crystal; symmetry; case; theory; remark; work function [eV]
Y3C2; R-3m; (11-20) surface, 7.2 Å film; r2SCAN; -; 2.41
BaMg2Au; R3m; (11-20) surface, 9.6 Å film; PBEsol; -; 3.01
LaYCo₂; #38; (010) face, d_slab = 8.0 Å; WC; -; 2.34
V3WRu2; -; (010) film, about 13 Å thick ({110} on the underlying cubic axes), with Fe for the outermost Ru; r2SCAN; doubtful: the cells may be in different spin or electronic states, so their differences needn't come from the stated change; 4.86
CuSnSb; #156; (112̄0) face, d_slab = 10.1 Å; HSE06; -; 4.56
Hf₂GaC; #166; (112̄0) face, d_slab = 6.5 Å; HSE06; -; 3.26
Y₃Ge₂Si₂; #12; (001) face, d_slab = 6.7 Å; r2SCAN; -; 2.74
MgYAl4; Immm; (100) surface, 11.2 Å film; MS-B86bl; -; 3.93
Ir2InGa; P4/mmm; (110) surface, 10.5 Å film; r2SCAN; -; 4.86
Mg₃Y₃Ir₂Au; #189; (101̄0) face, d_slab = 12.7 Å; optB88-vdW; -; 3.10
MnCr₂TaO₈; -; slab cut parallel to the (010) plane, around 10 Å in thickness, indices relative to the ordered structure's axes, outermost O exchanged for S; PBEsol; doubtful: the cells may differ in a second way, such as a distortion that only some of them made, so their differences needn't come from the stated change; 5.57
NiCuZnAl; #99; (110) face, d_slab = 8.2 Å; LDA; -; 4.88
LaScP₂; -; slab cut parallel to the (112̄0) plane, around 12 Å in thickness, indices relative to the ordered structure's axes, outermost La exchanged for Lu; HSE06; -; 4.23
MgLaPd₂Al; #129; (100) face, d_slab = 8.5 Å; WC; -; 3.21
Hf₃N₂; #167; (101̄1) face, d_slab = 9.1 Å; LDA; -; 2.94
Sc2FeAl4Ge2; I4/mmm; (100) surface, 8.0 Å film; PBEsol; -; 4.23
Ti₆Al₂O; #164; (0001) face, d_slab = 18.5 Å; r2SCAN; -; 4.52
ZrAuZn2; -; (110) film, about 9 Å thick, with Ag for the outermost Zn; PBEsol; -; 4.45
GaAlBAs₃; #44; (100) face, d_slab = 5.6 Å; HISS; doubtful: the run may have ended in a false, metastable or unconverged electronic or spin state; 5.28
YZrP2; R-3m; (10-10) surface, 6.6 Å film; r2SCAN; -; 3.79
FePtCu; #44; (010) face, d_slab = 9.1 Å; PBEsol; -; 4.77
LaPdAuAg; R3m; (11-20) surface, 11.5 Å film; r2SCAN+SOC; -; 3.74
ZrPd₂Cu; -; slab cut parallel to the (100) plane, ~8 Å thick ({110} of the parent tetragonal lattice), outermost Cu replaced by Ni; r2SCAN; -; 4.15
Co6BSn2; Fm-3m; (111) surface, 12.9 Å film; r2SCAN+rVV10; -; 4.41